Simulation summary

r2SCAN+rVV10 predicts that a rhombohedral Sb(0001)/cubic BaF2(111) stack has a minimum distance across the interface d_min of 3.45 angstrom and an interfacial dipole of 0.262 eV. r2SCAN+rVV10 with HSE06 band edges gives the tetragonal Mg2NF(001)/tetragonal AlGaAs2(100) [zincblende (110)] heterojunction a valence band step from AlGaAs2 to Mg2NF of -0.713 eV and a conduction band step from AlGaAs2 to Mg2NF of 1.21 eV. r2SCAN with hybrid band edges predicts that the GaN/Y0.6Si0.4O1.7 interface (remark: a learned potential made the glass; this method failed a lab check: barrier for electrons) has a conduction band step from GaN to Y0.6Si0.4O1.7 of 2.42 eV. r2SCAN+rVV10 gives a cubic Ag(110)/tetragonal Ag4SiO4(111) stack (remark: this method failed a lab check: work of separation) a work of separation (WoS) of 1.53 J m-2. r2SCAN+rVV10 with HSE06 band edges gives the orthorhombic GeSe(100)/trigonal SrMg2As2(0001) heterojunction a valence band step from SrMg2As2 to GeSe of 0.00187 eV and a conduction band step from SrMg2As2 to GeSe of -0.524 eV. r2SCAN+rVV10 gives an orthorhombic AuSn4(010)/hexagonal BN(0001) stack, fit 2 a minimum distance across the interface d_min of 3.20 angstrom and an interfacial dipole of 0.434 eV. r2SCAN+rVV10 gives a cubic BaTe(100)/trigonal SrZn2P2(0001) stack a work of separation (WoS) of 0.601 J m-2, a minimum distance across the interface d_min of 2.74 angstrom and an interfacial dipole of -1.03 eV. r2SCAN+rVV10 predicts that an orthorhombic NiB(111)/tetragonal SnO2(100) stack, fit 2 (remark: this method failed a lab check: work of separation) has a work of separation (WoS) of 1.70 J m-2. r2SCAN+rVV10 predicts that Fm-3m TaC(100) on P63/mmc Ru(10-10), fit 2 has a work of separation (WoS) of 3.59 J m-2, a minimum distance across the interface d_min of 2.06 angstrom and a work function difference (TaC minus Ru) of -1.27 eV. r2SCAN+rVV10 with HSE06 band edges predicts that the cubic BaO(100)/orthorhombic SrBi2Ta2O9(100) heterojunction has a valence band step from SrBi2Ta2O9 to BaO of 1.03 eV and a conduction band step from SrBi2Ta2O9 to BaO of 0.520 eV. r2SCAN+rVV10 with HSE06 band edges gives P-3m1 MgBr2(0001) on Cmcm InI(111) a valence band step from InI to MgBr2 of -3.11 eV and a conduction band step from InI to MgBr2 of 0.930 eV. r2SCAN+rVV10 predicts that a cubic AlSb(110)/hexagonal CrSi2(10-10) stack has a minimum distance across the interface d_min of 2.60 angstrom. r2SCAN+rVV10 predicts that P-3m1 MgI2(0001) on P-3m1 La2O2Se(0001) has a work of separation (WoS) of 0.307 J m-2, a minimum distance across the interface d_min of 3.66 angstrom and an interfacial dipole of -0.291 eV. r2SCAN+rVV10 with HSE06 band edges predicts that the cubic AlSb(110)/cubic ZnS(110) heterojunction has a valence band step from ZnS to AlSb of 1.47 eV and a conduction band step from ZnS to AlSb of -0.375 eV. r2SCAN+rVV10 gives a cubic LuS(100)/cubic MgS(100) stack a minimum distance across the interface d_min of 2.62 angstrom and an interfacial dipole of 0.281 eV. r2SCAN+rVV10 gives an InSe(0001) (P63/mmc)/orthorhombic AgCuS(100) stack a work of separation (WoS) of 0.266 J m-2, a minimum distance across the interface d_min of 3.25 angstrom and an interfacial dipole of -0.181 eV.